PBEsol run on Ir (#225), kink in the [1-10]-oriented step on the (110) surface, unreconstructed, from the vicinal (10 11 -2) surface with kinks 10.8 Å apart and terraces 10.1 Å wide finished: lowering of the kink energy by relaxation = 96 meV, number of missing neighbours per kink (within 3.25 Å, beyond the straight step's) = 1